At the r²SCAN level, the zirconium chromium nitride Zr2CrN (P-3m1) shows a net magnetic moment μ of 0.00 Bohr magnetons per atom.